When a sheet of AlB3N2P2 (Cm) (2 layers) is calculated with GW (G0W0 from PBEsol), the calculated band gap is 2.75 eV.